Simulation summary

Task: estimate the r²SCAN, of the electrons alone, at long wavelengths result for thoreaulite (SnTa2O6).
Answer: refractive index 2.362 and birefringence 0.190
Measurements on SnTa2O6 (C2/c) find a refractive index of 2.499 (at 589 nm, greatest principal value).

Task: estimate the r²SCAN, of the electrons alone, at long wavelengths result for ZrMo8O26 (P-1, no. 2).
Answer: refractive index 2.325 and birefringence 0.366

Q: What does r²SCAN, of the electrons alone, at long wavelengths give for RhVO4 (I41md)?
A: The refractive index is 3.947 and the birefringence is 0.242.

Q: What does r²SCANh, of the electrons alone, at long wavelengths give for Ca2RhVO6 (P21/c, no. 14)?
A: The refractive index is 2.927 and the birefringence is 0.062.